DFT results

CaEr4Sn4Te11 (P-1) | DFT (r2SCAN) | formation energy -1.08 eV per atom
Ba2MoO5 (Pna21) | DFT (r2SCAN) | formation energy -2.82 eV per atom